Task: estimate the RPBE//rev-vdW-DF2 result for H loss from cyclo[CCHCH2CH2CHCHCH2CH]* to the surface, giving cyclo[CCH2CH2CHCCHCH2CH]* + H*, on Pt(111) (remark: not checked against measurements).
Answer: reaction energy E_rxn, non-interacting separate adsorbates -0.09 eV

Q: What does optB88-vdW//rev-vdW-DF2 give for the elementary step CH3* + * → CH2* + H* on Rh(100) (remark: not checked against measurements)?
A: The reaction energy E_rxn, non-interacting separate adsorbates is -0.08 eV.

Task: estimate the rev-vdW-DF2//r²SCAN+rVV10 result for the etch step SF4(g) → F (on 1 Ge) + SF3 (on 1 O) (SF4 breaking its S-F bond) on clean (110) face of GeO2 in the tetragonal rutile structure (supercell cross-section 1.07 nm²) (remark: not checked against measurements; sensitive to the slab's thickness).
Answer: reaction energy ΔE_r (product relative to isolated reactants) -1.48 eV

Q: What does rev-vdW-DF2 give for the surface reaction COOH_ads → CO_ads + OH_ads at the Si/Ti-terminated (0001) surface of Ti5Si3 (remark: not checked against measurements; the program warned about an electronic state)?
A: The reaction energy E_rxn, non-interacting separate adsorbates is -2.24 eV.

Task: estimate the HSE06-D3(BJ)//r²SCAN+rVV10 result for the etch step (*N)2(*NH)SiF + HCl(g) → (*N)2SiClF···*NH2 (HCl adding across the Si-N back bond (to *NH)) on amorphous Si3N4 with NH2 and NH surface densities of 4.3 and 4.3 nm⁻² (at the reacting Si, whose initial neighbours F, N, N and N sit at 1.61, 1.70, 1.78 and 1.82 Å, lateral cell area 1.16 nm²) (remark: not checked against measurements; its edge-sharing tetrahedra may be unusually reactive; one patch of a glass that a learned potential made; one site of one small amorphous model; other bonds change too; the surface is metastable, as it has a lower form).
Answer: reaction energy ΔE_r (product relative to isolated reactants) -2.28 eV

Q: What does rev-vdW-DF2//r²SCAN+rVV10 give for the etch step (*Ge)(*Si)(*SiCl)GeCl + Cl(g) → (*Si)(*SiCl)GeCl2 + *Ge• (Cl• breaking the Ge-Ge back bond) on Si0.5Ge0.5(100)-2×1 capped with one Cl per dimer atom (at a site where one Ge atom starts bonded to Cl at 2.16, Si at 2.41, Si at 2.47, Ge at 2.44 Å, 1.22 nm² cell) (remark: not checked against measurements; its electronic state is in doubt; one random arrangement of the alloy; other bonds change too; without the halogen atom's spin-orbit coupling)?
A: The ΔE from the separated reactants to the product is -1.39 eV.

Task: estimate the RPBE//rev-vdW-DF2 result for (C2H5)C5H5(a) → (C2H5)C5H4(a) + H(a) on iridium (100) (EtCpH: 1-ethylcyclopentadiene) (remark: not checked against measurements).
Answer: reaction energy E_rxn, non-interacting separate adsorbates -0.76 eV

Q: What does rev-vdW-DF2 give for the surface reaction CH2CH_ads → CH2_ads + CH_ads at the Co/Si-terminated (110) surface of CoSi2 (remark: not checked against measurements)?
A: The reaction energy E_rxn, non-interacting separate adsorbates is -0.04 eV.